{"compound": "CuZn3Ga", "space_group": "Cmcm", "method": "DFT (LDA)", "remark": "doubtful: it includes the strain energy of another functional's geometry", "ΔHf [eV/atom]": 0.01}
{"compound": "KSr2RuO5", "space_group": "Immm", "method": "MACE-MPA-0 (machine-learned potential)", "remark": "not the ground state", "ΔHf [eV/atom]": -2.07}
{"compound": "RhPtGe2", "space_group": "Pmn21", "method": "DFT (LDA)", "remark": "doubtful: it includes the strain energy of another functional's geometry", "ΔHf [eV/atom]": -0.59}
{"compound": "S10 Sn1 W4", "space_group": "Cm, no. 8", "system": "atomically thin sheet, 1 layer", "method": "rVV10", "ΔHf [eV/atom]": -0.60}
{"compound": "Cs3 H1 O8 Se2", "space_group": "C2/m, no. 12", "method": "DFT (PBEsol)", "ΔHf [eV/atom]": -1.35}
{"compound": "Cd6S5O", "space_group": "R3", "method": "optB88-vdW", "remark": "doubtful: it includes the strain energy of another functional's geometry", "ΔHf [eV/atom]": -0.91}
{"compound": "Ca1 P1 Ru1", "space_group": "P4/nmm, no. 129", "method": "DFT (LDA)", "remark": "doubtful: it includes the strain energy of another functional's geometry", "ΔHf [eV/atom]": -0.91}
{"compound": "C2 N1 Ti8", "space_group": "C2/m, no. 12", "method": "DFT (PBEsol)", "ΔHf [eV/atom]": -0.70}
{"compound": "Ag1 Ge1 In1 O4", "space_group": "I4̄, no. 82", "method": "SOGGA", "remark": "doubtful: it includes the strain energy of another functional's geometry", "ΔHf [eV/atom]": -1.22}
{"compound": "Al3 Ga2 Pt1 Sc3", "space_group": "P6̄2m, no. 189", "method": "MACE-MPA-0 (machine-learned potential)", "ΔHf [eV/atom]": -0.82}
{"compound": "Bi1 Ga1 La1 Sb1", "space_group": "C222₁, no. 20", "method": "hybrid DFT (HSE06)", "remark": "doubtful: it includes the strain energy of another functional's geometry", "ΔHf [eV/atom]": -0.77}
{"compound": "Bi1 In1 S2", "space_group": "P2₁/m, no. 11", "method": "hybrid DFT (HSE06)", "remark": "doubtful: it includes the strain energy of another functional's geometry", "ΔHf [eV/atom]": -0.46}